## SrBi (space group P63/mmc)
r²SCAN+rVV10 results
states at Fermi level with spin-orbit coupling: 0.37 per eV per atom

## trigonal Ba$_3$O$_8$ScTi$_2$ (space group P$\bar{3}$m1, #164)
DFT-r2SCAN results
Curie temperature: 74 K
magnon bandwidth: 755 meV

## orthorhombic Rb$_2$S$_3$ (110) covered by rhombohedral GeSb$_2$Te$_4$ (0001)
r²SCAN+rVV10 with HSE06 band edges results
remark: this method missed its lab check
valence offset (film less substrate): 0.30 eV
conduction offset (film less substrate): -1.97 eV

## Sc3IrAu2 (space group P4/mmm)
DFT-r2SCAN results
field gradient Vzz (Ir): -3.95 ×10²¹ V/m²
field gradient's asymmetry (Ir): 0.00
quadrupole coupling size (Ir): 77.9 MHz
highest NQR line (Ir): 38.9 MHz
field gradient Vzz (Au): -0.93 ×10²¹ V/m²
field gradient's asymmetry (Au): 0.00